With r2SCAN molecular dynamics, we obtain for the recoil ejection of F from the surface of pristine Si(100) in the p(2×2) buckled-dimer reconstruction after an uptake of 16.9 F atoms nm⁻² (topmost F, bonded to 1 surface Si atom, initial velocity along the outward normal, 1.18 nm² supercell, T = 0 K) (remark: this method missed its lab check on differences between elements' cohesive energies; may be off, as the trajectory didn't conserve energy well; from the kinematics of one elastic head-on hit from behind, so not a sputtering threshold) an incident He ion energy E_i at which T_max reaches the recoil threshold of 7.51 eV, an incident Ne ion energy E_i at which T_max reaches the recoil threshold of 4.32 eV, an incident Ar ion energy E_i at which T_max reaches the recoil threshold of 4.94 eV, an incident Kr ion energy E_i at which T_max reaches the recoil threshold of 7.16 eV, an incident Xe ion energy E_i at which T_max reaches the recoil threshold of 9.77 eV and a min. e-beam energy for threshold recoil of 36.1 keV.
Calculations on the recoil ejection of Si from the surface of reconstructed β-Si3N4(0001) surface, free of adsorbates (50° off-normal (outward) kick at a random open azimuth on the Si atom 0.66 Å under the highest atom, 3-fold Si-N bonded to the surface, 1.50 nm² surface cell at 0 K) with r2SCAN molecular dynamics (remark: not checked against measurements; it probably has to squeeze past another atom; a weaker kick sends it skimming sideways, and might free it in the end; from the kinematics of one elastic head-on hit from behind, so not a sputtering threshold) yield an incident He ion energy E_i at which T_max reaches the recoil threshold of 50.4 eV, an incident Ne ion energy E_i at which T_max reaches the recoil threshold of 22.6 eV, an incident Ar ion energy E_i at which T_max reaches the recoil threshold of 22.7 eV, an incident Kr ion energy E_i at which T_max reaches the recoil threshold of 29.3 eV, an incident Xe ion energy E_i at which T_max reaches the recoil threshold of 37.9 eV and a min. e-beam energy for threshold recoil of 230 keV.
Calculations on the recoil ejection of Zn from the surface of bare wz-ZnO(10-10) (outward normal impulse on the zinc atom, bound to the surface via 4 oxygen neighbors and recessed 0.84 Å from the highest atom, 1.34 nm² simulation cell at 0 K) with r2SCAN molecular dynamics (remark: not checked against measurements; it passes close to another atom; a weaker kick sends it skimming sideways, and might free it in the end; from the kinematics of one elastic head-on hit from behind, so not a sputtering threshold) yield an incident He ion energy E_i at which T_max reaches the recoil threshold of 64.2 eV, an incident Ne ion energy E_i at which T_max reaches the recoil threshold of 19.4 eV, an incident Ar ion energy E_i at which T_max reaches the recoil threshold of 14.8 eV, an incident Kr ion energy E_i at which T_max reaches the recoil threshold of 14.2 eV, an incident Xe ion energy E_i at which T_max reaches the recoil threshold of 15.7 eV and a min. e-beam energy for threshold recoil of 317 keV.